Computed values

Formula & Method & Remark & Upper-terrace diffusion barrier (hopping) [eV] & hop barrier for an adatom attached at the step's foot, moving along the step [eV] & E_a for step descent by hopping (initial state at the upper step edge) [eV] & Ehrlich–Schwoebel barrier for hopping (step-descent saddle energy minus terrace saddle energy) [eV] \\
\hline
Fe monomer at an A step (square microfacet) on Os(0001) & PBEsol & the same calculation in r2SCAN+rVV10 missed its lab check on barriers & 0.364 & 1.008 & 0.622 & 0.286 \\